Calculated properties

Ba2SrMnO6 (space group #225)
functional: DFT-r2SCAN
density: 5.654 g/cm³
mean distance to the nearest neighbour: 2.133 Å
lattice constant a: 8.448 Å
mean distance from the Sr site to its 6 nearest neighbours: 2.372 Å

ZrPdSi (space group P-62m)
functional: DFT-r2SCAN
density: 7.583 g/cm³
mean distance to the nearest neighbour: 2.601 Å
lattice constant a: 6.640 Å
lattice constant c: 3.884 Å
mean distance from the Pd site to its 12 nearest neighbours: 2.854 Å

Au5Zn3 (space group #123), 20 GPa
functional: DFT-r2SCAN
density: 16.95 g/cm³
mean distance to the nearest neighbour: 2.603 Å
shortest distance from Au to its first shell of neighbours: 2.593 Å
change in volume: -10.31 %

SnPb5Se3TeS2 (space group #8)
functional: DFT-PBEsol
density: 7.853 g/cm³
mean distance to the nearest neighbour: 2.944 Å
lattice constant a: 14.18 Å
lattice constant b: 4.283 Å
lattice constant c: 12.17 Å
β of the conventional cell: 115.0 °

HfTiAg (space group P4/mmm)
functional: DFT-r2SCAN
density: 9.878 g/cm³
mean distance to the nearest neighbour: 2.913 Å
lattice constant a: 3.100 Å
lattice constant c: 11.70 Å
shortest distance from Ag to another atom: 2.879 Å

Nb8Fe (space group #139)
functional: DFT-r2SCAN
density: 8.644 g/cm³
mean distance to the nearest neighbour: 2.754 Å
lattice constant a: 9.707 Å
lattice constant c: 3.259 Å
mean distance from the Fe site to its 8 nearest neighbours: 2.729 Å

AsS (space group #164)
functional: r2SCAN+D3(BJ)
density: 4.273 g/cm³
mean distance to the nearest neighbour: 2.514 Å
lattice constant a: 3.607 Å
lattice constant c: 22.14 Å
mean distance from the As site to its first shell of neighbours: 2.558 Å
measured: AsS (realgar, P21/c): density = 3.56 g/cm³ (specific gravity)

HgCd5S2Te4 (space group P3m1)
functional: DFT-PBEsol
density: 5.965 g/cm³
mean distance to the nearest neighbour: 2.671 Å
lattice constant a: 4.435 Å
lattice constant c: 21.85 Å
mean distance from the Hg site to its first shell of neighbours: 2.545 Å

ordered Mg0.2Zn0.8Se (space group #139)
functional: DFT-r2SCAN
density: 5.910 g/cm³
mean distance to the nearest neighbour: 2.643 Å
lattice constant a: 3.782 Å
lattice constant c: 26.74 Å
mean distance from the Mg site to its 6 nearest neighbours: 2.694 Å

Pd5Ni7 (space group #65)
functional: DFT-r2SCAN
density: 10.32 g/cm³
mean distance to the nearest neighbour: 2.520 Å
lattice constant a: 5.262 Å
lattice constant b: 15.81 Å
lattice constant c: 3.646 Å
mean distance from the Pd site to its 12 nearest neighbours: 2.650 Å

CrNbZn4 (space group #216)
functional: DFT-r2SCAN
density: 7.749 g/cm³
mean distance to the nearest neighbour: 2.628 Å
lattice constant a: 7.036 Å
mean distance from the Cr site to its 16 nearest neighbours: 2.949 Å

CoPt3Ni3 (space group #44)
functional: DFT-PBEsol
density: 15.44 g/cm³
mean distance to the nearest neighbour: 2.495 Å
lattice constant a: 2.651 Å
lattice constant b: 3.579 Å
lattice constant c: 18.59 Å
mean distance from the Pt site to its first shell of neighbours: 2.639 Å